VRu3 [P-3m1] by DFT (r2SCAN) (remark: the magnetic order is undecided) -> largest atomic moment 1.03 μB, magnetisation 0.00 T, size of the spin polarisation at Fermi level 0.00 %, lead of parallel spins over the best other order -4 meV per magnetic atom
In<sub>2</sub>Mg<sub>3</sub>Ge<sub>3</sub>Te<sub>9</sub> [#156] by r2SCAN+rVV10 (remark: the magnetic order is undecided) -> largest atomic moment 0.14 μB, magnetisation 0.01 T, size of the spin polarisation at Fermi level 21 %
V<sub>3</sub>SbTe<sub>2</sub> [#63] by r2SCAN+D4 -> largest atomic moment 2.42 μB, magnetisation 0.00 T, size of the spin polarisation at Fermi level 0.00 %, lead of parallel spins over the best other order -110 meV per magnetic atom
Al<sub>3</sub>Co<sub>4</sub>Y<sub>4</sub>Lu [#6] by DFT (r2SCAN) -> largest atomic moment 1.38 μB, magnetisation 0.01 T, size of the spin polarisation at Fermi level 5 %
BaYZnFeO5 [P4mm] by hybrid DFT (HSE06) -> largest atomic moment 3.78 μB, magnetisation 0.00 T, lead of parallel spins over the best other order -172.4 meV per magnetic atom
Ni<sub>2</sub>H [#60] by DFT (r2SCAN) (remark: the magnetic order is undecided) -> largest atomic moment 0.39 μB, magnetisation 0.37 T, size of the spin polarisation at Fermi level 70 %, lead of parallel spins over the best other order 0.0 meV per magnetic atom
Hf<sub>2</sub>Y<sub>19</sub>N<sub>23</sub> [#123] by DFT (r2SCAN) (remark: the magnetic order is undecided) -> largest atomic moment 0.08 μB, magnetisation 0.01 T, size of the spin polarisation at Fermi level 15 %
TiMnSr<sub>2</sub>O<sub>6</sub> [#123] by DFT (PBEsol) -> largest atomic moment 2.22 μB, magnetisation 0.00 T, lead of parallel spins over the best other order -112 meV per magnetic atom
NiMgLi<sub>2</sub>As<sub>2</sub> [#122] by r2SCAN+rVV10 -> largest atomic moment 1.07 μB, magnetisation 0.00 T, lead of parallel spins over the best other order -66 meV per magnetic atom
Re<sub>2</sub>VNi<sub>2</sub>AsO<sub>14</sub> [#163] by r2SCAN+U+rVV10 -> largest atomic moment 1.70 μB, magnetisation 0.00 T, lead of parallel spins over the best other order -1 meV per magnetic atom
CoTi<sub>6</sub>Si<sub>2</sub> [#189] by r2SCAN+rVV10 -> largest atomic moment 0.43 μB, magnetisation 0.00 T, size of the spin polarisation at Fermi level 0.00 %, lead of parallel spins over the best other order -6 meV per magnetic atom
CoMn2O4 [I41/amd] by r2SCAN+U (remark: the magnetic order is undecided) -> largest atomic moment 3.33 μB, magnetisation 0.00 T, lead of parallel spins over the best other order -57 meV per magnetic atom [measured: CoMn2O4 (spinel): saturation moment per atom 0.014 μB (4 K)]
CaCoSi [P4/nmm] by DFT (r2SCAN) -> largest atomic moment 0.88 μB, magnetisation 0.00 T, size of the spin polarisation at Fermi level 0.00 %, lead of parallel spins over the best other order -26 meV per magnetic atom
Ta2VSe2S4 [Cm] by r2SCAN+rVV10 -> largest atomic moment 1.45 μB, magnetisation 0.00 T, lead of parallel spins over the best other order -33 meV per magnetic atom
Sc<sub>3</sub>FeNiLi<sub>3</sub>O<sub>8</sub> [#3] by r2SCAN+U (remark: the magnetic order is undecided) -> largest atomic moment 3.40 μB, magnetisation 0.15 T, lead of parallel spins over the best other order -64 meV per magnetic atom
GdZn8In14AlSn8Sb32 [P-4] by r2SCAN+rVV10 (remark: the magnetic order is undecided) -> largest atomic moment 7.08 μB, magnetisation 0.04 T, lead of parallel spins over the best other order 0.0 meV per magnetic atom